First-principles data

PBEsol on HSE06 geometries gives a F substitutional on O complexed with a N substitutional on O in anatase (titania) (q = +1, S = 1/2, approximate Cs symmetry) (remark: this charge is never the stable one) a net unpaired spin on all fluorine atoms combined of 0.00 electrons, a net unpaired spin on all nitrogen atoms combined of 0.74 electrons, a net unpaired spin on all oxygen atoms combined of 0.27 electrons and a net unpaired spin on all titanium atoms combined of -0.02 electrons.

RPBE predicts that a non-defective Hf-O bond near the HfO2-on-Si(001) interface (1.7 Å into the amorphous HfO2 from interface 1, the upper (001) face of Si against HfO2, total charge 0, reaction: among the atoms of Hf-O + H2O, a step that breaks Si-O, Hf-O and O-H and forms Si-O, Si-O and O-H) (remark: one path at one site in one model; not checked against measurements) has an energy of the reaction-path starting point relative to the neutral site and H2O at infinite separation of 0.99 eV and a FS energy referenced to the separated reactants, neutral site and gas-phase H2O of 2.32 eV.

r²SCAN+rVV10 predicts that the ligand transfer F* + CCl4 → Cl* + CFCl3, which hands Cl to a top Al atom (originally bonded to 2 O and 2 F) on surface-fluorinated α-Al2O3(0001), 10.2 F nm⁻² (1.37 nm² surface cell) (remark: the starting site has a lower form) has a r(Cl–Al) for the newly formed bond, product of 2.06 Å.

DD-r²SCAN predicts that a Hf substitutional on Al complexed with a Ti substitutional on Al in aluminium nitride (AlN) (energetically preferred configuration in each charge state) (remark: not checked against measurements) has a defect relaxation volume for q = 0 of 14.3 Å3, a dE_f/dε for biaxial strain in the (001) plane, tension positive, q = 0 of -360 meV/%, a strain derivative of the defect formation energy for uniaxial stress along [100] (tensile strain positive), charge state 0, minimum over defect orientations of -160 meV/% and a strain derivative of the defect formation energy for uniaxial stress along [100] (tensile strain positive), charge state 0, maximum over defect orientations of -79 meV/%.

G0W0@ωB97X-D3(BJ)//ωB97X-D3(BJ) predicts that gaseous Co(CO)(NO)(NMe3) (name: carbonyl(nitrosyl)(trimethylamine)cobalt) (remark: not checked against measurements; spin-contaminated) has a negative of the energy of occupied level 31 relative to vacuum, counted from the highest, degenerate levels grouped of 24.0 eV, a negative of the energy of occupied level 32 relative to vacuum, counted from the highest, degenerate levels grouped of 29.8 eV, a negative of the energy of occupied level 33 relative to vacuum, counted from the highest, degenerate levels grouped of 33.2 eV and a negative of the energy of occupied level 34 relative to vacuum, counted from the highest, degenerate levels grouped of 34.2 eV.

r²SCAN+rVV10 gives the band of the antisymmetric deformation of CH3 bonded to Sn (6 modes per cell) at the reacting site before the step O-SnMe3* + H2O → O-SnMe2(OH)* + CH4 (earlier: SnMe4 binds at O-H and loses Me as CH4) on amorphous InGaZnO4 slab bearing 6.9 OH per square nanometer of surface (cell area 1.2 nm²) (remark: not checked against measurements; one small patch, and a learned potential made the glass) an infrared intensity per cell for polarization perpendicular to the surface of 5.7 km/mol.

r2SCAN gives the 13 O atoms (those within 4 Å of the defect) at an O vacancy holding one H (charge +1; as H on metal; the missing O was bonded to 1 Ga and 2 Zn; nearest metals Ga at 1.8 Å, Zn at 1.9 Å, Zn at 2.6 Å, Zn at 3.4 Å and Ga at 3.4 Å) in non-crystalline Ga-Zn oxide of metal composition Ga:Zn = 1:2 (remark: not checked against measurements; a learned potential made the glass; without the cell's charged background, about 0.2 eV higher per unit of positive charge) a mean initial-state chemical shift in O 1s binding energy with respect to the same sites in the defect-free host of 0.14 eV.

HSE06 on r²SCAN+rVV10 geometries predicts that polar orthorhombic (Pca21) HfO2 with Ba on 6.25% of the cation sites and compensating vacancies on 3.12% of the O sites (coherent with the (001) plane of the polar phase at 0% biaxial strain, in its own most stable orientation, one SQS supercell (Hf30Ba2O62)) (remark: not checked against measurements) has a calculated bandgap energy (counting any defect levels) of 5.44 eV.

r2SCAN predicts that aluminium arsenide (AlAs) (F-43m) (stretched along [210], otherwise unconstrained) has a length of the most stretched Al–As bond at 0% tensile strain of 2.457 Å, a length of the most stretched Al–As bond at 1% tensile strain of 2.464 Å, a length of the most stretched Al–As bond at 2.5% tensile strain of 2.474 Å, a length of the most stretched Al–As bond at 5% tensile strain of 2.493 Å, a length of the most stretched Al–As bond at 7.5% tensile strain of 2.514 Å and a length of the most stretched Al–As bond at 10% tensile strain of 2.539 Å.

r²SCAN ΔSCF on HSE06 geometries predicts that an added Si atom (bonded to 4 Si at 2.18 to 2.21 Å; 0.4 Å into the 4H-SiC from the interface at the C face (000-1) of 4H-SiC) at Si on C's site (charge 0; 0.4 Å into the 4H-SiC from the interface at the C face (000-1) of 4H-SiC) in a stack of SiO2 on polar 4H-SiC surfaces (remark: atoms' shifts narrowly missed their lab check; one small model of the interface; the frozen core made Si's shifts 12% too large in test molecules) has a Si 2p BE shift (reference: mean peak position inside defect-free 4H-SiC) of -2.62 eV.

RPBE//r²SCAN+rVV10 gives the removal of one surface atom as H2O(g) on initially bare Cu2O(111) surface at HCl coverage of 14.5 nm⁻² (1.24 nm² surface cell) (remark: not checked against measurements; a rebuilt layer, which a real surface needn't reach; an upper bound) a ΔE_rem (minimum over sites found, any ligands supplied by the surface) of 0.59 eV.

r2SCAN gives Mg-Ti co-doped h-BN-like GaN (16.7% Mg, 16.7% Ti of cation sites), constrained to be planar (Ga32Mg8Ti8N48 SQS supercell, one configuration, coherent with wurtzite (0001) at 0% biaxial strain) (remark: not checked against measurements) a unit-cell dimension a of 3.235 Å and a unit-cell edge c of 4.833 Å.